At the transition-state theory on r2SCAN+rVV10 with RPBE's prefactor level, Al/Ni(100), single adatom at a close-packed step (remark: this method missed its lab check on barriers; the prefactor is assumed, and may be tenfold off) shows a step-edge exchange rate per path for adatom descent at 25 °C of 0.25 s⁻¹, a step-edge exchange rate per path for adatom descent at 100 °C of 120 s⁻¹, a step-edge exchange rate per path for adatom descent at 250 °C of 150000 s⁻¹ and a step-edge exchange rate per path for adatom descent at 400 °C of 7.7e+06 s⁻¹.